Simulation summary

At the r2SCAN+rVV10 level, Ga substituting for Ta (site 2 of 2) in 4Hb-TaSe2 in P63/mmc (1 in 12) shows a density of electronic states g(E) within roughly 0.4 eV on either side of the Fermi level of 0.511 states/eV per atom.